Computed values

- methylated amorphous SiO2 (a model of SiOCH), with 2.8 Si-CH3 and 1.4 OH per nm², reaction Ru(chd)(CO)3 → Ru(chd)(CO)2* + CO (Ru(chd)(CO)3 = tricarbonyl(1,3-cyclohexadiene)ruthenium), 1.45 nm² cell: rev-vdW-DF2//r2SCAN+rVV10 (remark: r2SCAN+rVV10 missed its lab check on barriers; one patch of a glass that a learned potential made; the slab may have a lower form) ΔE‡ (from the adsorbed state) 1.54 eV, saddle-point energy relative to the isolated reactants 0.95 eV
- Si(111), with one Br on each top Si atom, etch step (*Si)3SiBr + HF(g) → (*Si)3SiF + HBr(g) (HF replacing Br), 1.15 nm² cell: HSE06-D3(BJ)//r2SCAN+rVV10 with a CCSD(T) cluster correction (remark: r2SCAN+rVV10 missed its lab check on barriers; a higher saddle may lie on the way) intrinsic activation barrier (referenced to the adsorbed reactants) 2.04 eV, ΔE_TS vs. isolated reactants 1.89 eV, energy barrier for the back reaction from the adsorbed product complex 2.23 eV